[SevenNet-l3i5 (machine-learned potential)] Ni3RhPt4 (I4/mmm): energy of formation = -0.1 eV per atom
[GGA-PBEsol] Pb2SeS3 (Cmmm): energy of formation = -0.3 eV per atom
[PET-OMat-S (machine-learned potential)] ZrTiCo2 (Fm-3m) (remark: without LO-TO splitting): top optical phonon = 229 cm⁻¹
[vdW-DF2] SnS2 (R-3m), at 2 GPa: volume = 25 Å³ per atom
[r²SCAN] Y2W (I4/mmm), at 4 GPa: volume = 25 Å³ per atom
[optPBE-vdW] bismuth(III) chloride (BiCl3) (Pmmn): calculated smallest direct gap = 3.275 eV
[r²SCAN] α-bismuth sesquioxide (P21/c), +4.5% biaxial strain in the (001) plane: longest distance from Bi to its first shell of neighbours = 2.887 Å, strain normal to the (001) plane = -1.981 %
[GGA-PBEsol] AgPbBi2Te4 (P2/m), at 2 GPa: lattice constant a = 7.480 Å, lattice constant b = 4.556 Å, lattice constant c = 7.440 Å, density = 8.755 g/cm³, mean distance to the nearest neighbour = 3.039 Å, mean distance from the Pb site to its 6 nearest neighbours = 3.108 Å
[MACE-MPA-0 (machine-learned potential)] Pt2RuAl4 (R3m): bulk modulus = 146 GPa
[r²SCAN] Ti2Pb3 (Fdd2), on the lattice of Ti2In3: density of states within about 0.2 eV of the Fermi level = 0.897 states/eV per atom
[EV93] C4H9N7 (P21/m), at 8 GPa (remark: doubtful): hole mass (harmonic mean over directions) = 4.689 m_e
[mBEEF] K4Mg2SnSi (Amm2): calculated smallest direct gap = 0.884 eV